## Xe + Au system (two neutral atoms in free space), lowest electronic state found, relative to the separate atoms
scalar-relativistic Hartree-Fock results
remark: not checked against measurements
pair potential V(r) at r = 0.4 Å: 9023.4 eV
pair potential V(r) at r = 0.45 Å: 6318.3 eV
pair potential V(r) at r = 0.5 Å: 4585.2 eV
pair potential V(r) at r = 0.6 Å: 2579.8 eV
pair potential V(r) at r = 0.7 Å: 1503.1 eV
pair potential V(r) at r = 0.8 Å: 910.8 eV

## N(CH3)2(ads) → CH3NCH2(ads) + H(ads) on CoAl(110) with mixed Al/Co termination
RPBE//rev-vdW-DF2 results
remark: not checked against measurements
energy change of the surface reaction, each species adsorbed on its own: -0.70 eV

## reaction Co(PF3)* → Co* + PF3* on Co/Si-terminated CoSi(100) precovered with 15.4 Si per nm², 1.17 nm² cell
harmonic transition-state theory on rev-vdW-DF2 results
remark: this method missed its lab check on clean surfaces' barriers; the surface itself rearranges; the layer rearranges into a higher form than its reference, and a lower one may exist; the barrier may be too high, as the path starts above the reactants' lowest state
log10(k1/s⁻¹), forward step, T = 200 °C: 3.5
log10(k1/s⁻¹), forward step, T = 300 °C: 5.2
log10(k1/s⁻¹), forward step, T = 400 °C: 6.4
log10 of the reverse rate constant in s⁻¹ at 300 °C, per site at unit coverages: 9.9

## gaseous Te(NCO)2, name: bis(isocyanato)tellurium
B2GP-PLYP-D3(BJ)//ωB97X-D3(BJ) results
remark: not checked against measurements
IE_v: 8.77 eV
adiabatic ionization energy: 8.50 eV
vertical electron affinity EA_v: 0.68 eV
adiabatic electron affinity EA_ad: 2.66 eV
VDE of the anion: 3.98 eV

## hawleyite (CdS), Zr_Cd defect
r2SCAN with HSE06 band edges + a polaron self-interaction correction results
remark: less sure for a partly filled d or f shell
double donor level (2+/+) above Ev: 1.76 eV
double donor level (2+/+) below Ec: 0.35 eV

## Zn-Zr co-doped wurtzite AlN with 16.7% Zn and 16.7% Zr on the cation sites, (0001) film at +2% biaxial strain, one quasi-random Al32Zn8Zr8N48 cell
r2SCAN+rVV10 results
remark: not checked against measurements
low-frequency dielectric constant for E ⊥ c, clamped cell: 10.42
ε∥(0) for E ∥ c at fixed strain: 15.00

## planar-constrained hexagonal h-Al0.67Sc0.33N with 8.33% of the cations replaced by La, stress-free, one quasi-random Al28Sc16La4N48 cell
r2SCAN+rVV10 results
remark: not checked against measurements
a-axis lattice parameter: 3.525 Å
unit-cell dimension along the c axis: 4.396 Å

## 4H-SiC, Cu_i defect, 4H polytype, charge +1, no free-carrier scattering, 1e20 defects/cm³, 300 K, relaxation-time approximation
r2SCAN + T-matrix and Boltzmann transport results
remark: this method missed its lab check on dopants that give free carriers; the defect's scattering is probably a little low
cut-off frequency below which phonon modes account for 50% of the lattice heat conduction: 2.6 THz
phonon mean free path ℓ at which the normalised accumulated κ is 50%: 1300 nm

## AlB2-type VB2 [P6/mmm]
RPBE + Boltzmann transport results
remark: the same calculation in r2SCAN missed its lab check
ρph along the a axis at 295 K: 9.57 μΩ·cm
ρph along the c axis at 295 K: 7.04 μΩ·cm
phonon-limited electrical resistivity at 295 K, averaged over directions: 8.55 μΩ·cm

## hexagonal LuPtIn [No. 189], r2SCAN structure
HSE06 results
ballistic-limit conductance per cross-sectional area, current crossing the (0001) plane: 0.647 ×10¹⁵ S/m²
ballistic-limit conductance per cross-sectional area, current crossing the (10-10) plane: 0.360 ×10¹⁵ S/m²
ballistic-limit conductance per cross-sectional area, current crossing the (11-20) plane: 0.368 ×10¹⁵ S/m²
ballistic-limit conductance per cross-sectional area, current crossing the (10-11) plane: 0.630 ×10¹⁵ S/m²

## a-TiO2 (4.1 OH/nm²), tetrakis(dimethylamido)hafnium adsorbed on a full inhibitor layer of bis(dimethylamino)dimethylsilane (bound by SiMe2(NMe2)2 + H* → SiC4H12N* + C2H7N; 2.0 per nm²), less one molecule per cell,, 1.46 nm² cell, gas at 10 Pa
transition-state theory on HSE06-D3(BJ)//r2SCAN+rVV10 results
remark: not checked against measurements; one patch of a glass that a learned potential made; with estimated vibrations
log10(θ) at adsorption-desorption equilibrium for the intact molecule, 250 °C, reactions ignored: -0.5

## adsorbed Cu monomer on S-modified Rh(111) (¼ ML S)
RPBE results
remark: the same calculation in r2SCAN+rVV10 missed its lab check on metal adatoms; the added element's arrangement is assumed
E_ads (vs. isolated atom, negative = bound): -2.440 eV

## β-Si3N4, nearest-neighbor H_i–Mg_Si pair, charge 0, spin 1/2, about Cs symmetry, nucleus: Si with 4 N at 1.71 to 1.73 Å, 1.73 Å from the atom with the most spin
r2SCAN on HSE06 geometries results
Voronoi spin population of the atom: 0.003 electrons

## AlN [P63mc], wurtzite structure, in shear on (11-22) along [-1-123], other stresses relaxed
r2SCAN results
shear stress based on instantaneous area at a shear strain γ of 21%: 21.8 GPa
shear stress based on instantaneous area at a shear strain γ of 24.5%: 22.2 GPa
shear stress based on instantaneous area at a shear strain γ of 26.2%: 21.9 GPa
shear stress based on instantaneous area at a shear strain γ of 28%: 21.1 GPa

## adsorption structure of SiCl4 on bare, non-hydroxylated α-MoO3(010), coverage 0.77 per nm², intact
ωB97M-V//r2SCAN+rVV10 results
remark: not checked against measurements
adsorption energy, defined as E(adsorbate/surface) − E(surface) − E(free adsorbate): -0.36 eV

## O at the S site of a free-standing 2H-phase Janus MoSSe monolayer
r2SCAN+rVV10 results
stable charge state at midgap Fermi level: 0.00 e

## hydrogen at the coincidence-lattice interface of iridium (111) with the nitrogen-terminated (0001) face of WC-type TaN, one solute atom per 1.02 nm², matched at 16:13 surface cells, rotated by 13.9°, TaN strained by 2.7% and 2.7%
PBEsol results
remark: the same calculation in r2SCAN missed its lab check; an idealized interface, with no sites tried inside the TaN; the fracture surfaces are metastable
change in ideal work of separation per segregant atom, Rice-Wang thermodynamic model, segregant on the TaN fracture surface (negative if embrittling): -0.93 eV

## SiO2 [P3121], α-quartz structure, in tension along [10-1-1], other stresses relaxed
r2SCAN results
remark: the indices depend on the axes' setting, which may be turned 180° about c from the usual one; past the peak, where the crystal may have given way
ε_trans (⊥ load, ⊥ [-12-10]) at ε_axial = +5%: -0.4 %

## Cr + Mo system (two neutral atoms in free space), lowest electronic state found, classical scattering by the repulsive part of the potential, by centre-of-mass energy
scalar-relativistic ωB97M-V results
remark: not checked against measurements
MTCS at 100 eV: 3.48 Å²
MTCS at 300 eV: 2.31 Å²
MTCS at 1000 eV: 1.34 Å²
MTCS at 3000 eV: 0.692 Å²

## gas-phase dissociative ionization e⁻ + InCl2(OMe) → InCl(OMe) + Cl⁺ + 2 e⁻
B2GP-PLYP-D3(BJ)//ωB97X-D3(BJ) results
remark: not checked against measurements
0 K thermochemical threshold energy: 16.52 eV

## the gas-phase reaction SiH2(NHtBu)2 + NH3 → SiH(NH2)(NHtBu)2 + H2
r2SCAN-D4//PBE0-D3(BJ) results
remark: not checked against measurements; the barrier from the reactants' complex may be much higher
ΔH‡ (298 K), one step, relative to separated reactants: 119.8 kJ/mol

## vacant O site in amorphous In–Ga–Zn oxide (In:Ga:Zn = 1:4:1)
HSE06 results
remark: a learned potential made the glass; not checked against measurements
std. dev. over sites of the lowest single-hop barrier for the vacancy to move, charge +2: 0.31 eV

## Cu [Fm-3m], cleavage through a sheet of W on Cu sites in the (111) plane, 4.52 W per nm² or 1 per 4 primitive cells of the plane, neutral cell, cut between atomic planes 2.06 Å apart
r2SCAN results
traction at a rigid opening displacement of 0.25 Å: 20.4 GPa
traction at a rigid opening displacement of 0.45 Å: 24.5 GPa
traction at a rigid opening displacement of 0.49 Å: 24.5 GPa
traction at a rigid opening displacement of 0.65 Å: 23.6 GPa
traction at a rigid opening displacement of 0.9 Å: 19.7 GPa
traction at a rigid opening displacement of 1.4 Å: 11.5 GPa

## one Ir atom on free-standing pristine monolayer 1H-MoS2, at 6% biaxial tension
rev-vdW-DF2 on r2SCAN+rVV10 geometries results
remark: the same calculation in r2SCAN+rVV10 missed its lab check
adsorption energy at the most stable site, relative to the isolated atom (positive = bound): 5.08 eV
energy at the top of the pass-through barrier, relative to the atom far from the sheet: -3.67 eV

## a-Al2O3 (7.2 OH/nm²), reaction O-H* + HfCpCl3 → O-HfCl3* + CpH (HfCpCl3 = trichloro(cyclopentadienyl)hafnium), 1.11 nm² cell, gas at 10 Pa
transition-state theory on r2SCAN+rVV10 results
remark: this method missed its lab check on sticking probabilities; a higher saddle may lie on the way; includes a surface proton's move; one patch of a glass that a learned potential made; other bonds change too; the slab has a lower form; with estimated vibrations
log10 of the net rate per site in s⁻¹ at 150 °C, for this reaction in the absence of competing ones: -0.1
log10 of the net rate per site in s⁻¹ at 250 °C, for this reaction in the absence of competing ones: 2.1
log10 of the net rate per site in s⁻¹ at 350 °C, for this reaction in the absence of competing ones: 2.8
log10 of the net rate per site in s⁻¹ at 450 °C, for this reaction in the absence of competing ones: 2.0

## CsCl-type NiBe, r2SCAN structure
LAK results
remark: the lattice has imaginary phonons at 295 K in one or more functionals
ballistic-limit conductance per cross-sectional area, current crossing the (001) plane: 0.910 ×10¹⁵ S/m²
ballistic-limit conductance per cross-sectional area, current crossing the (110) plane: 0.847 ×10¹⁵ S/m²
ballistic-limit conductance per cross-sectional area, current crossing the (111) plane: 0.862 ×10¹⁵ S/m²

## Al0.67Sc0.33N (wurtzite), B content 8.33% of cation sites, (0001) film at +2% biaxial strain, one quasi-random Al28Sc16B4N48 cell
r2SCAN+rVV10 results
effective coordination number around Al: 4.0
mean bond distance of Al to its bonded neighbours: 1.916 Å
effective coordination number around Sc: 4.2
mean bond distance of Sc to its bonded neighbours: 2.110 Å
effective coordination number around B: 2.9
mean bond distance of B to its bonded neighbours: 1.516 Å

## gas-phase reaction Hf(CH3O)(MeCp)2(CH3) + Si(OH)(NH2)3 → Hf(OSi(NH2)3)(CH3O)(MeCp)2 + CH4, second reactant: a molecular model of a silanol on nitride; surface modeled: silicon nitride
ωB97M-V//ωB97X-D3(BJ) results
remark: not checked against measurements
ΔH_rxn at 298 K: -185.1 kJ/mol
ΔG_rxn (100 °C, 1 bar): -163.4 kJ/mol
ΔG_rxn (200 °C, 1 bar): -156.3 kJ/mol
ΔG_rxn (300 °C, 1 bar): -148.8 kJ/mol
ΔG_rxn (400 °C, 1 bar): -141.1 kJ/mol

## the aqueous cleavage of the Si-O bond of Si(OH)F2-OSiH3 (a cluster model of SiO2) by acetic acid, 3 further explicit waters, etchant at 1 mol/L, associative path
PBE0-D3(BJ)/SMD//B3LYP-D4 results
remark: this method missed its lab check; in ωB97M-V/SMD it lies below a neighboring minimum, so is no barrier from that side
activation free energy from the separated reactants to the first transition state (Si–O bond formation) at 25 °C: 37.7 kJ/mol

## a-InGaZnO (In:Ga:Zn = 4:1:1), In atom (bonded to 6 O; to 5 O without the defect; 2.70 Å from the defect) at interstitial H (charge +1; as a hydroxyl; nearest metals In at 2.7 Å, In at 2.8 Å, In at 2.9 Å, In at 3.0 Å and In at 3.1 Å)
HSE06 on r2SCAN geometries results
remark: such values missed their lab check, which had only other elements; a learned potential made the glass; includes a lasting rearrangement of the glass
¹¹⁵In NQCC (C_Q): -284 MHz

## hexagonal Zr4Al3 [No. 191], stoichiometric crystal
RPBE + transition-state theory with r2SCAN vibrations results
remark: the same calculation in r2SCAN missed its lab check on diffusion in compounds; leaves out a mechanism that could be faster; a lower path may exist
Ea of Al net-transport diffusivity (not tracer) at 300 °C, ⊥ c: 2.93 eV
log10[D_Al (cm² s⁻¹)] for net mass transport, not tracer diffusion, at 100 °C, ⊥ c: -40.9
log10[D_Al (cm² s⁻¹)] for net mass transport, not tracer diffusion, at 300 °C, ⊥ c: -27.1
log10[D_Al (cm² s⁻¹)] for net mass transport, not tracer diffusion, at 400 °C, ⊥ c: -23.3

## gas-phase dissociative ionization e⁻ + In(acac) → In + acac⁺ (rearranged) + 2 e⁻, acac: acetylacetonato
r2SCAN-D4//ωB97X-D3(BJ) results
remark: not checked against measurements
0 K thermochemical threshold energy: 12.29 eV